compound & space group & functional & net magnetization [Bohr magnetons per atom] \\
\hline
silver indium antimonide Ag₆InSb & Pmm2 & r2SCAN & 0.00 \\